Calculated properties

| crystal | symmetry | system | experiment | functional | remark | result |
|---|---|---|---|---|---|---|
| strontium manganese iridium phosphide SrMnIrP2 | I-4m2 | (100) surface, 5.9 Å slab | - | PBEsol | - | work function 3.82 eV |
| tin selenide SnSe2 | R-3m | 2D slab, 5L | bulk SnSe2 (P-3m1): band gap 1.02 eV | LDA | - | theoretical band gap 0.41 eV |
| scheelite-type YAsO4 | I41/a | - | - | PBEsol | - | elastic Debye temperature 538.6 K |
| ZrGeO4 | P21/c | (010) surface, 9.3 Å film | - | r2SCAN | - | theoretical smallest direct gap 3.497 eV |
| lanthanum palladium phosphide La2Pd6P | - | (0001) surface slab, film thickness ~11 Å, plane indexed on the ordered lattice, Ni replacing the outermost Pd atoms | - | WC | doubtful | work function 3.24 eV |
| rubidium sodium nickel oxide RbNa2NiO2 | I4/mmm | (100) surface, 9.3 Å slab | - | HISS | - | theoretical band gap 2.12 eV |
| NbW3S6Te2 | Cm | neutral S vacancy (site 3 of 6), 24-atom cell | - | r²SCAN+D3(BJ) | - | mean outward shift of the defect site's first shell of neighbours -0.099 Å; largest shift of a host atom 0.146 Å |
| Pd3Ag7 intermetallic | P-1 | cadmium incorporated on the silver sublattice (site 3 of 4), substitution level 1/21 | - | r2SCAN | - | density of states within about 0.4 eV of the Fermi level 0.273 states/eV per atom |